monoclinic ZrO2 (P21/c) with uncompensated O vacancies on 3.12% of O sites, no applied stress or strain, modeled with a Zr32O62 cell by r²SCAN+rVV10 (remark: not checked against measurements) -> mean static dielectric constant at fixed strain 20.1, average high-frequency dielectric constant ε∞ 5.50, smallest eigenvalue of the static εr tensor at zero strain change 16.3, intermediate principal static κ at fixed strain 21.2, ε_max^S (static, largest principal value) 22.9